DFT results

Calculations on a neutral Al-on-Hf antisite (AlHf) in Al3CuCoRhHf3 [P-6] (relative to the pure elements, supercell of 27 atoms) with MS0 (remark: doubtful: it includes the strain energy of another functional's geometry) yield a formation energy of 0.95 eV.

With r2SCAN, we obtain for a neutral Se-on-Sn antisite (SeSn) (next to 4 S and 2 Se) in SnPbSSe [P2/m] (relative to the pure elements, supercell of 32 atoms) (remark: doubtful) a formation energy of 2.16 eV.

With LDA, we obtain for a neutral Sr vacancy (VSr) in Fe3Sr2O3S2 [Pbam] (relative to the pure elements, supercell of 40 atoms) (remark: doubtful: it includes the strain energy of another functional's geometry) a formation energy of 4.81 eV.

Calculations on a neutral Te-on-W antisite (TeW) (site 3 of 4) in ordered WS0.25Te1.75 [Cm] (relative to the pure elements, supercell of 24 atoms) with r²SCAN+rVV10 yield a formation energy of 3.26 eV.

Calculations on a neutral Ni vacancy (VNi) in Cu3Ni3S8 [R-3m] (relative to the pure elements, supercell of 28 atoms) with HSE06 (remark: doubtful: it includes the strain energy of another functional's geometry) yield a formation energy of 3.67 eV.

Calculations on a neutral Sc vacancy (VSc) (next to 2 C and 1 O) in Sc8C3O [R-3m] (relative to the pure elements, supercell of 48 atoms) with MACE-MPA-0 (machine-learned potential) yield a formation energy of 2.83 eV.

With mBEEF, we obtain for a neutral Mg vacancy in Mg2Cd4S3Se3 [P2/m] (24-atom cell, from the pure elements) (remark: doubtful: it includes the strain energy of another functional's geometry) a formation energy of 4.37 eV.

Calculations on a neutral Ni vacancy (VNi) in Ni4IrNb [F-43m] (relative to the pure elements, supercell of 24 atoms) with rVV10 (remark: doubtful: it includes the strain energy of another functional's geometry) yield a formation energy of 0.74 eV.